Computed values

With PET-OMat-S (machine-learned potential), we obtain for the (1 1 0) face of B2 CoFe (Pm3̄m, no. 221) (10.0 Å slab) a surface energy σ of 2.31 J m-2.

With SevenNet-0 (machine-learned potential), we obtain for a neutral Y vacancy in A-type Y2O3 (P-3m1) (under +1% of biaxial strain in the (0001) plane, 30-atom cell, O-rich) a formation enthalpy of 3.38 eV.

With MEAM (force field), we obtain for the (010) surface of Fe3Co (Cmmm) (7.9 Å film) a surface energy σ of 2.29 J m-2.

With HSE06@PBE, we obtain for Ga2Al2As3Sb (C2) a calculated widest gap in the density of states around EF of 1.484 eV and a calculated ε(lowest unoccupied) − ε(highest occupied) of 1.484 eV.

Calculations on ordered Sn₀.₂₅Si₀.₇₅ (Fmm2, no. 42) with GFN1-xTB (tight binding) yield an isotropic shear modulus μ (Hill approximation) of 24.76 GPa, a Hill-averaged Young's modulus of 67.00 GPa, a Poisson's ratio νH in the Hill approximation of 0.353, a HV (empirical estimate) of 3.738 GPa, a polycrystalline longitudinal elastic wave velocity vl of 5.741 km s⁻¹ and a polycrystalline transverse sound velocity of 2.734 km s⁻¹.

With PBEsol, we obtain for the (1 0 0) face of CGe₂Si₂Sn (I4̄m2, no. 119) (7.3 Å slab) a surface energy σ of 0.50 J m-2.

With MACE-MPA-0 (machine-learned potential), we obtain for MgHfTiO5 (Amm2) a V/N of 12.6 Å³ per atom.

With PBE+D3(BJ), we obtain for a sheet of HfTiS4 (P2/m) (1 layer) a cleavage energy Ecl of 0.45 J m-2.

Calculations on ordered In₀.₂₅Al₀.₂₅Ga₀.₅As₀.₇₅Sb₀.₂₅ (P1, no. 1) with PBEsol yield a cell parameter a of 4.163 angstrom, a lattice constant b of 7.213 angstrom and a unit-cell edge length c of 7.220 angstrom.

With PBEsol, we obtain for the (0 0 1) face of fcc titanium (8.2 Å slab) (remark: doubtful: it includes the strain energy of another functional's geometry) a surface energy σ of 1.83 J m-2. In experiments on Ti (phase not stated), the mean surface energy is 1.7 J/m² (high temperature, printed temperature unit doubtful).

Calculations on IrPt (P4/mmm, no. 123) with PET-OMat-S (machine-learned potential) yield a V/N of 15.0 Å³ per atom.

With HSE06@PBE, we obtain for the (0 1 0) face of gold(III) sulfide (Fdd2, no. 43) (10.8 Å slab) (remark: doubtful: the step to a band edge, which was taken from another method's bands, may not hold here) an electron affinity χ of 4.75 eV.